First-principles data

AgIn (Pmma) by PBEsol -> density of states within about 0.2 eV of the Fermi level 0.282 states/eV per atom, mean Fermi velocity 8.991 10⁵ m/s, Drude plasma energy (mean over directions) 6.761 eV, resistivity times mean free path, ρλ (mean over directions) 12.53 10⁻¹⁶ Ω m²
YZrCu2In2 (P-6m2) by PBEsol -> density of states within about 0.2 eV of the Fermi level 0.806 states/eV per atom, shear modulus (Hill average) 44.49 GPa, Young's modulus (Hill average) 115.0 GPa, elastic constant C11 162.8 GPa, elastic constant C12 76.56 GPa, elastic constant C13 66.90 GPa
tetragonal LuPd2Ag (P4/mmm) by PBEsol -> density of states within about 0.2 eV of the Fermi level 0.413 states/eV per atom, mean Fermi velocity 2.748 10⁵ m/s, shear modulus (Hill average) 52.95 GPa, Young's modulus (Hill average) 141.1 GPa, elastic constant C11 193.0 GPa, elastic constant C12 103.8 GPa
tetragonal Zr2As (I4/mmm), uniaxially strained by +2% along [001] by LAK -> density of states within about 0.2 eV of the Fermi level 0.540 states/eV per atom
IrZn2 (Fm-3m) by PBEsol -> density of states within about 0.2 eV of the Fermi level 0.348 states/eV per atom, mean Fermi velocity 6.879 10⁵ m/s, Drude plasma energy (mean over directions) 5.632 eV, resistivity times mean free path, ρλ (mean over directions) 12.37 10⁻¹⁶ Ω m²
tetragonal BaCa4Cd (P4/mmm) by MS-B86bl -> density of states within about 0.2 eV of the Fermi level 1.073 states/eV per atom
tetragonal ordered GaAs0.5Sb0.5 (P4/nmm) by rMS-RPBEl (remark: doubtful) -> density of states within about 0.2 eV of the Fermi level 0.320 states/eV per atom
trigonal Ce2O2Te (P-3m1) by LDA -> density of states within about 0.2 eV of the Fermi level 2.916 states/eV per atom, spin polarisation near the Fermi level 78.26 %, largest spin moment on one atom 0.746 μB
In2GaAsBi2 (Imm2) by r²SCAN -> density of states within about 0.2 eV of the Fermi level 0.063 states/eV per atom
orthorhombic IrRuSi2 (Pmn21) by SCAN -> density of states within about 0.2 eV of the Fermi level 0.256 states/eV per atom
tetragonal BaNiRhP2 (I-4m2) by PBEsol -> density of states within about 0.2 eV of the Fermi level 0.840 states/eV per atom, shear modulus (Hill average) 27.94 GPa, Young's modulus (Hill average) 75.53 GPa, elastic constant C11 152.0 GPa, elastic constant C12 39.19 GPa, elastic constant C13 65.73 GPa
trigonal BaLaPd2Ga2 (P-3m1) by r2SCAN+SOC -> density of states within about 0.2 eV of the Fermi level 0.759 states/eV per atom
rhombohedral TiInSeS (R3m) by r2SCAN+SOC -> density of states within about 0.2 eV of the Fermi level 0.534 states/eV per atom, mean Fermi velocity 4.197 10⁵ m/s
AgCu2AsTe4 (I-42m), -0.8% biaxial strain in the (001) plane by r2SCAN+D3(BJ) -> density of states within about 0.2 eV of the Fermi level 0.197 states/eV per atom, energy relative to the unstrained cell 0.684 meV/atom, mean in-plane stress, positive in tension -0.461 GPa
cubic ZrRu3B (Pm-3m), keeping the TaRu3B lattice by r²SCAN -> density of states within about 0.2 eV of the Fermi level 0.416 states/eV per atom, Drude plasma energy (mean over directions) 4.804 eV, resistivity times mean free path, ρλ (mean over directions) 12.24 10⁻¹⁶ Ω m²
orthorhombic NiInSn (Ima2) by LDA (remark: doubtful) -> density of states within about 0.2 eV of the Fermi level 0.498 states/eV per atom
WAlO4 (Cmmm) by SCAN -> density of states within about 0.2 eV of the Fermi level 0.136 states/eV per atom
tetragonal ordered Cs0.5K0.5InPb (P4mm), shear strain of +2.25% between the [100] and [001] directions by SOGGA (remark: doubtful) -> density of states within about 0.2 eV of the Fermi level 0.163 states/eV per atom
orthorhombic W2Ru3Ag3 (Amm2) by SCAN+rVV10 -> density of states within about 0.2 eV of the Fermi level 0.558 states/eV per atom
cubic La3SnO (Pm-3m), -1.6% (001) biaxial strain by OFR2 -> density of states within about 0.2 eV of the Fermi level 0.931 states/eV per atom, energy relative to the unstrained cell 6.956 meV/atom, mean in-plane stress, positive in tension -2.745 GPa
ScPdCoGa (F-43m) by WC (remark: not the ground state) -> density of states within about 0.2 eV of the Fermi level 0.637 states/eV per atom, mean Fermi velocity 3.745 10⁵ m/s, spin polarisation near the Fermi level -4.40 %, largest spin moment on one atom 0.575 μB
CrB-type ScSi, 5 GPa by PBEsol -> density of states within about 0.2 eV of the Fermi level 0.504 states/eV per atom, mean Fermi velocity 4.401 10⁵ m/s
tetragonal ScMnAsO (P4/nmm), (001) plane strained biaxially by +1%, remaining dimensions unchanged by PBEsol -> density of states within about 0.2 eV of the Fermi level 0.363 states/eV per atom, spin polarisation near the Fermi level -41.33 %, largest spin moment on one atom 1.703 μB, energy relative to the unstrained cell 2.611 meV/atom, mean in-plane stress, positive in tension 2.829 GPa
rhombohedral Zr4CN3 (R-3m), 6 GPa by AM05 -> density of states within about 0.2 eV of the Fermi level 0.299 states/eV per atom